Calculated properties

Task: estimate the HSE06 result for Li on Al's site next to interstitial H in wurtzite AlN [P63mc] (charge +1, spin 1, about Cs symmetry, nucleus: N with 3 Al at 1.85 to 1.86 Å and 1 Li at 1.90 Å, 3.37 Å from the atom with the most spin) (remark: the ground state is unsure).
Answer: p-projected spin magnetization within the atom's PAW sphere 0.042 electrons

Q: What does HSE06 give for La on Hf's site in HfO2 [Pca21] (charge +2, spin 3/2, about C1 symmetry, nucleus: O with 3 Hf at 2.08 to 2.30 Å and 1 O at 2.26 Å, 2.79 Å from the atom with the most spin) (remark: a lower, rearranged state exists; the ground state is unsure; the defect's images may have set the spin's place; the electron may be partly the host's own)?
A: The p-projected spin magnetization within the atom's PAW sphere is 0.417 electrons.